First-principles data

We ran B2GP-PLYP-D3(BJ)//ωB97X-D3(BJ) on the gas-phase dissociation Zr(OMe)4(NCMe) → Zr(OMe)3(NCMe) + OCH3 (NCMe: acetonitrile) (remark: not checked against measurements) and found that its bond cleavage energy at 0 K is 4.25 eV.

We ran ωB97M-V//ωB97X-D3(BJ) on the gas-phase dissociation Fe(CO)4(PMe3) → Fe(CO)3(PMe3) + CO (remark: not checked against measurements; the double hybrid and the other functionals disagree; a ground state's spin is unsure) and found that its bond cleavage energy at 0 K is 1.53 eV.

We ran CCSD(T)//ωB97X-D3(BJ) on the gas-phase dissociation SnCl2(OiPr) → SnCl(OiPr) + Cl (remark: not checked against measurements) and found that its bond cleavage energy at 0 K is 1.74 eV.

When the gas-phase dissociation Fe(cod) → Fe + cod (cod: 1,5-cyclooctadiene) is calculated with ωB97M-V//ωB97X-D3(BJ) (remark: not checked against measurements; spin-contaminated), the bond cleavage energy at 0 K is 0.65 eV.